Simulation summary

[r²SCAN+rVV10] Se vacancy with added NH near the interface of amorphous HfO2 on monolayer WSe2, distance to interface 1 = 1.6 Å, in 1L-WSe2 (remark: one site in one model; this method missed its lab check): d(N-H), q = 0 = 1.016 angstrom, harmonic N-H stretch wavenumber, charge state 0 = 3460 cm-1, anharmonic N–H stretch-mode frequency at charge state 0 = 3287 cm-1, harmonic N–²H stretching frequency, charge state 0 = 2528 cm-1, anharmonic N-deuterium stretching vibrational frequency in the 0 charge state = 2436 cm-1